[r²SCAN] NiTa8C4S8 in R-3m, rhombohedral: states at the Fermi level per eV per atom of its element (Ni 3d) = 0.33, states at the Fermi level per eV per atom of its element (Ta 5d) = 0.34, states at the Fermi level per eV per atom of its element (C 2p) = 0.065, states at the Fermi level per eV per atom of its element (S 3p) = 0.12
[r2SCAN + SOC] MgAu2F8 in C2/m, monoclinic: valence spin splitting = 0.00 meV, valence spin splitting coefficient α = 0.00 eV Å, conduction spin splitting = 0.00 meV, conduction spin splitting coefficient α = 0.00 eV Å
[r²SCAN] La3Rh2Pt2Ge4 in Immm: resistivity times mean free path along worst axis = 38.0 ×10⁻¹⁶ Ω m²
[r²SCAN] Nb2IrB2 in Immm, orthorhombic: unscreened plasma energy of free electrons = 4.46 eV, least unscreened plasma energy over polarisations = 3.77 eV, lowest plasmon = 22.52 eV, sunlight absorbed by an opaque piece = 40 %, daylight through a 10 nm film = 20 %, width of hyperbolic range = 0.00 eV
[r²SCAN] TaMo2 in P-3m1, trigonal: plasma frequency = 7.18 eV, rms Fermi velocity = 8.26 ×10⁵ m/s, resistivity times mean free path = 8.23 ×10⁻¹⁶ Ω m², lowest plasma frequency = 6.84 eV, highest plasma frequency = 7.35 eV, resistivity times mean free path along best axis = 8.04 ×10⁻¹⁶ Ω m²
[r2SCAN+U+rVV10] Rb2Fe2Cl7 in C2/m, monoclinic: magnetic moment = 0.0 μB/atom
[r2SCAN+U] NaAlVF6 in P-31c, trigonal: electron mass (in the ab plane) = 0.58 m_e, electron mass (along c) = 0.61 m_e
[r²SCAN] AgMgF4 in P2_1/c, monoclinic: electron density of states mass = 20 m_e, effective density of conduction states at 300 K = 2.2e+21 per cm³, distance to the next conduction band of its spin = 0.01 eV, hole mass = 26 m_e, hole density of states mass = 17 m_e, effective density of valence states at 300 K = 1.7e+21 per cm³
[r²SCAN] strontium iodate (Sr(IO3)2) in P-1, triclinic: mean Bader basin volume (Sr) = 16.7 Å³, mean Bader basin volume (I) = 17.1 Å³, mean Bader basin volume (O) = 15.7 Å³
[r2SCAN+U] Cs2LiPuCl6 in Fm-3m: energy above hull = 0.0 meV/atom, density = 4.03 g/cm³
[r²SCAN] YFeCo in Imma, orthorhombic: electrons per atom (filled shells, Y 4d) = 2.4, band centre from the Fermi level (filled shells, Y 4d) = -2.22 eV, electrons per atom (filled shells, Fe 3d) = 6.7, band centre from the Fermi level (filled shells, Fe 3d) = -2.65 eV, electrons per atom (filled shells, Co 3d) = 7.8, band centre from the Fermi level (filled shells, Co 3d) = -2.26 eV
[r²SCAN] BaZn2InSn in P4/nmm, tetragonal: interband ε2 (3 eV) = 17, interband ε2 (5 eV) = 5.1
[r2SCAN shifted to the HSE06 gap] NiAs-type manganese selenide: refractive index at 589 nm (across c) = 3.22, refractive index at 589 nm (along c) = 3.26 [measured: MnSe (Fm-3m): refractive index = 3.12 (at 589 nm), refractive index = 2.83 (extrapolated to infinite wavelength)]
[r2SCAN+U shifted to the HSE06 gap] Ba4CaCu2Fe4F28 in C2, monoclinic: refractive index at 589 nm (at 36° from a) = 0.99, refractive index at 589 nm (along b) = 1.50, refractive index at 589 nm (at 37° from c) = 1.63
[r2SCAN shifted to the HSE06 gap] KLiTcF6 in P-31c, trigonal: refractive index at 589 nm (across c) = 1.49, refractive index at 589 nm (along c) = 1.48
[r2SCAN+rVV10] TlMnGaSe3 in P2_1/m, monoclinic: field gradient Vzz (Tl) = 13.6 ×10²¹ V/m², field gradient's asymmetry (Tl) = 0.55, field gradient Vzz (Mn) = 1.09 ×10²¹ V/m², field gradient's asymmetry (Mn) = 0.45, quadrupole coupling size (Mn) = 8.70 MHz, highest NQR line (Mn) = 2.52 MHz